Simulation summary

The etch step *ReF5 + *F → ReF6(g) (the Re is an adatom, and takes F from the terrace) on Re(0001) with its terrace covered by 1.0 F per nm² (1.05 nm² cell) was studied in transition-state theory on rev-vdW-DF2//r2SCAN+rVV10 (remark: not checked against measurements; a higher saddle may lie on the way; the products lie above the transition state), where its log10 of the rate constant of crossing the barrier in s⁻¹ (25 °C) equals -4.8, its log10 of the rate constant of crossing the barrier in s⁻¹ (250 °C) equals 2.4 and its log10 of the rate constant of crossing the barrier in s⁻¹ (600 °C) equals 6.3.
An O atom (bonded to 2 In and 1 Ga; 3.77 Å from the defect) at an O vacancy holding two H (charge 0; as two H on metals; the missing O was bonded to 2 In, 1 Ga and 1 Zn; nearest metals In at 1.8 Å, Ga at 2.1 Å, Zn at 2.4 Å, In at 2.4 Å and In at 3.4 Å) in non-crystalline In–Ga–Zn oxide with [In]:[Ga]:[Zn] = 2:3:1 was studied in r2SCAN meta-GGA (remark: not checked against measurements; a learned potential made the glass; with the core hole its sign may differ), where its initial-state O 1s binding-energy shift (relative to its element's mean in the defect-free film) equals 0.06 eV and its initial-state O 1s binding-energy shift (relative to the same atom without the defect) equals -0.01 eV.
the bcc W(110) / MnP-type PtSi(010) junction (listed from the bottom up, matched at 14:3 surface cells, strained by up to 1.8%, each crystal's close-packed rows turned from the last one's by 6°) was studied in LAK + Landauer transport (remark: the same calculation in r2SCAN missed its lab check on sharp joins of pure metals; an idealized interface; a lower structure may exist), where its specific resistance equals 3.23 fΩ m², its mean electron reflection probability (incident from the lower W) equals 72.4 %, its mean electron reflection probability (incident from the upper PtSi) equals 53.8 % and its Landauer conductance per area equals 0.1951 ×10¹⁵ S/m².
substitutional As on Si sites at the (131) twin boundary of C54-TiSi2 (most stable site, one solute atom per 0.73 nm², with a the shortest axis and c the longest) was studied in r2SCAN meta-GGA, where its shortest As-Ti distance from the solute equals 2.52 Å, its shortest As-Si distance from the solute equals 2.63 Å, its Bader charge of the As solute equals -1.07 e and its Voronoi volume of the As solute equals 14.6 Å³.
Within HSE06 hybrid DFT, Se-substitutional Br in freestanding ML 1T-HfSe2 is found to have a most stable charge with Fermi level in mid gap of 1 e, a highest stable charge of 1 e and a lowest stable charge of 0.00 e.
Within LDA on rescaled PBEsol geometries, the (153) surface of CoSi2 (fluorite structure, unreconstructed, terrace ending in a whole Si-Co-Si layer, vicinal to (111), third lowest-energy edge termination in PBEsol at midway chemical potentials, whose least coordinated atom is Co with 4 neighbours, with 1 fewer Si atom per period than the crystal and its terraces would have) (remark: not checked against measurements) is found to have a work function of 4.7 eV.
the gas-phase dissociative ionization e⁻ + WF(OH) → WF + OH⁺ + 2 e⁻ was studied in PBE0-D3(BJ)//ωB97X-D3(BJ) (remark: not checked against measurements; a ground state's spin is unsure), where its thermochemical threshold energy at 0 K equals 18.01 eV.
One Ne atom in hybrid organosilica glass (SiCOH) with CH2 substituted for one in four bridging oxygens (simulation cell Si32C16O48H32) (at one cell's bottleneck, in a ring of 7 Si and 7 O atoms, centred 2.46 Å from the nearest atom of the undisturbed glass, closest contact Ne to O 2.57 Å) was studied in r2SCAN on r2SCAN+rVV10 geometries (remark: not checked against measurements; the glass is a bond-switching model), where its barrier to permeation (highest point of the easiest path through the glass, relative to the free gas) equals 0.17 eV and its barrier to diffusion (highest point of the easiest path through the glass, relative to the lowest site) equals 0.21 eV.
Within RPBE on rescaled r2SCAN geometries, interstitial S in IrAl (space group Pm-3m) (under 1 bar of S2, if no compound forms) (remark: not checked against measurements; the real crystal is probably full of vacancies, unlike this ideal one; the small cell strains the interstitial, raising its energy) is found to have a log10 of the solubility in S atoms per host atom (100 °C) of -81.7, a log10 of the solubility in S atoms per host atom (400 °C) of -47.3 and a log10 of the solubility in S atoms per host atom (800 °C) of -31.2.
F-doped Σ3 (112)[1-10] symmetric tilt grain boundary of fcc Ir (one solute atom per 0.72 nm²) was studied in RPBE (remark: only its sign in r2SCAN was checked against measurements), where its Rice-Wang change in the work of separation per solute atom (negative if embrittling) (solute at its most stable site on either fracture surface) equals -3.59 eV.
w-GaN:Yb with Yb at 33.3% of cation sites (stress-free, one quasi-random Ga32Yb16N48 cell, single domain) was studied in DFT (PBEsol) (remark: not checked against measurements), where its piezoelectric constant e33 equals 1.82 C/m², its piezoelectric constant e31 equals -0.59 C/m², its piezoelectric constant e15 equals -0.30 C/m² and its piezoelectric constant e31,f of a clamped film equals -1.61 C/m².
A Ga atom (neighbours O at 1.80, 1.83, 1.98 and 2.23 Å; nearest metal Zn at 2.62 Å; 1.98 Å from the defect) at an O vacancy (charge +1; the missing O was bonded to 1 Ga and 2 Zn; nearest metals Zn at 1.6 Å, Ga at 2.0 Å, Zn at 2.2 Å, Ga at 3.2 Å and In at 3.6 Å) in non-crystalline In–Ga–Zn oxide with [In]:[Ga]:[Zn] = 1:4:1 was studied in r2SCAN meta-GGA (remark: not checked against measurements; a learned potential made the glass; this method's Ga and In couplings were 30 to 70% too small in two measured radicals; the isotropic part lacks core polarization; this form is never the stable one in HSE06), where its isotropic ⁶⁹Ga hyperfine coupling equals 825 MHz, its principal ⁶⁹Ga hyperfine value (smallest in size) equals 771 MHz, its principal ⁶⁹Ga hyperfine value (middle in size) equals 775 MHz and its principal ⁶⁹Ga hyperfine value (largest in size) equals 929 MHz.
Within r2SCAN+rVV10, the etch reaction SnF4(s) + 4 Hhfac(g) → Sn(hfac)4(g) + 4 HF(g) of bulk solid phase of SnF4 (space group I4/mmm) is found to have an overall reaction energy per atom removed of 1.68 eV.
Within r2SCAN meta-GGA, an O atom (bonded to 2 In, 1 Ga and 1 Zn; 3.41 Å from the defect) at interstitial H (charge -1; as a hydroxyl; nearest metals Ga at 2.3 Å, Ga at 2.4 Å, Ga at 3.0 Å, Ga at 3.0 Å and Ga at 3.1 Å) in amorphous InGaZnO4 of low density (5.53 g/cm³) (remark: not checked against measurements; a learned potential made the glass; metals trap two of the electrons, and in HSE06 such forms are almost never as stable as charge +1; includes a lasting rearrangement of the glass; without the cell's charged background, about 0.2 eV higher per unit of positive charge; with the core hole its sign may differ) is found to have an initial-state O 1s binding-energy shift (relative to its element's mean in the defect-free film) of 0.05 eV and an initial-state O 1s binding-energy shift (relative to the same atom without the defect) of 0.77 eV.
The hydrogen-oxygen pair (H_{i}–O_{i}) in hexagonal La2O3 (space group P-3m1) (charge 0, spin 1/2, about Cs symmetry, nucleus: H with 1 O at 1.00 Å and 3 La at 2.70 to 2.81 Å, part of the defect, 3.08 Å from the atom with the most spin) was studied in HSE06 hybrid DFT (remark: this charge is never the stable one), where its principal ¹H hyperfine value (smallest in size) equals 19.1 MHz, its principal ¹H hyperfine value (middle in size) equals -21.0 MHz and its principal ¹H hyperfine value (largest in size) equals -25.1 MHz.
An O atom (in C5H7O2; bonded to C, and to Hf of the surface) of reacted acetylacetone (enol) (split into C5H7O2 (on Hf) and H (on O)) on hydroxylated monoclinic HfO2(001) surface (7.6 bridging OH/nm²) (coverage 0.95 per nm²) was studied in r2SCAN+rVV10 (remark: other products may be lower), where its bond length O-C equals 1.28 Å, its bond length O-Hf (to the surface) equals 2.11 Å and its height above the adsorbate-free surface's top heavy atom equals 0.9 Å.